First-principles data

crystal & symmetry & system & method & remark & result & experimental value \\
\hline
SnRuSr₂O₆ & C2/m & -0.5% uniaxial strain along [100] & PBEsol & - & net magnetic moment 0.2 μB per atom & - \\
LiKS₂ & P6₃/mmc & - & PBEsol & without LO-TO splitting & highest zone-center phonon frequency 423 cm⁻¹ & - \\
manganese metatitanate & Imma & - & PBE & not the ground state & mean electron effective mass 0.85 electron masses & - \\
calcium magnesium nitride & P3̄m1 & - & SevenNet-l3i5 (machine-learned potential) & - & volume 13 Å³ per atom & - \\
chromium(III) nitride & I4/mmm & - & BLYP & - & largest spin moment on one atom 2.330 μB & CrN (orthorhombic, Pnma): ordered moment 2.4 μB (for Cr) \\
Mn₂SSe & C2/m & -0.8% uniaxial strain along [001] & PET-OMat-S (machine-learned potential) & - & energy relative to the unstrained cell 0.193 meV/atom; uniaxial stress, positive in tension -0.435 GPa & - \\
SnSiO4 & P21 & - & rigid-ion Morse (force field) & doubtful: it relaxed to a cell whose proportions differ from the given one's by over 8% & bulk modulus 23 GPa & - \\
Al₆V₃Hf₃C₁₀ & P3̄m1 & - & PET-OMat-S (machine-learned potential) & - & formation energy -0.4 eV per atom & - \\